formula & symmetry & functional & mixing energy relative to AgCuCdGeSe$_4$ and AgCuCdSnSe$_4$ in the I-4 structure [meV/atom] \\
\hline
ordered AgCuCdSn$_{0.5}$Ge$_{0.5}$Se$_4$ & No. 5 & PBEsol & 2.714 \\